Simulation summary

When the Cu impurity on the (0001) surface of Ru in P6₃/mmc (unreconstructed, with the B step (close-packed, with a triangular microfacet), on the vicinal (01-19) surface with terraces 10.5 Å wide on average, between A and B steps in turn, one Cu per 8.1 Å of step, with Cu attached to the step as an adatom) is calculated with GGA-PBEsol, the height h above the ideal (unrelaxed) step edge is -0.15 angstrom, the Δx from the unrelaxed step edge (+x towards the lower terrace) is 2.22 angstrom and the minimum Cu-Ru distance is 2.46 angstrom.